First-principles data

When Ca₂Nb₄Ir₃Pt in Amm2 is calculated with BEEF-vdW (remark: doubtful: the cell and its end members may not have kept one structure), the mixing enthalpy with respect to I4/mmm CaNb₂Ir₂ and I4/mmm CaNb₂Pt₂ is 3.902 meV per atom.